Calculated properties

Compound & System & Theory & Remark & Result \\
\hline
gas-phase dissociative electron attachment e⁻ + LaCl2(NHMe) → LaCl2 + NHMe⁻ & - & PBE0-D3(BJ)//ωB97X-D3(BJ) & not checked against measurements & thermodynamic threshold energy at 0 K 3.52 eV \\
gas-phase dissociative ionization e⁻ + SnF4(NHMe2) → SnF4 + HNMe2⁺ + 2 e⁻ & - & PBE0-D3(BJ)//ωB97X-D3(BJ) & not checked against measurements & thermodynamic threshold energy at 0 K 9.45 eV \\
N on O's site in amorphous InGaZnO4 & at an O site originally bonded to Ga at 1.82 Å, Zn at 2.01 Å, In at 2.11 Å, Fermi level at the conduction band minimum, against ½N2 and ½O2 & HSE06 hybrid DFT & a learned potential made the glass; not checked against measurements, and a related check on crystals missed; a single hole may be bound too weakly; one site in one model & energy of formation for charge state 0 4.68 eV \\
one Br atom on unsupported defective graphene (single C vacancy) & - & r²SCAN+rVV10 & barely checked against measurements & binding energy at the most stable site (relative to the free atom, positive if bound) 2.37 eV; energy relative to ½ Br2 (at its deepest site) -1.21 eV \\